Calculated properties

crystal, symmetry, theory, D(E) averaged from about 0.4 eV below to about 0.4 eV above E_F [states/eV per atom], maximum site-projected spin moment [μB]
cubic Mn₇Fe, "Fm3̄m, No. 225", BLYP, 1.528, 0.001